DFT results

formula & system & theory & remark & ¹¹⁵In NMR quadrupolar coupling parameter C_Q [MHz] \\
\hline
amorphous InGaZnO4 (cooled at 3 K/ps) & In atom (bonded to 6 O; to 5 O without the defect; 2.80 Å from the defect) at interstitial H (charge -1; as a hydroxyl; nearest metals Ga at 2.4 Å, Ga at 2.5 Å, Zn at 2.5 Å, Ga at 2.8 Å and In at 2.8 Å) & HSE06 on r2SCAN geometries & such values missed their lab check, which had only other elements; a learned potential made the glass; the structure isn't a minimum in HSE06; metals trap two of the electrons, and in HSE06 such forms are almost never as stable as charge +1; includes a lasting rearrangement of the glass & 103 \\